Calculated properties

When Hf3Y2N4 (P-3m1, no. 164) is calculated with r2SCAN, the net magnetic moment is 0.0 μB per atom.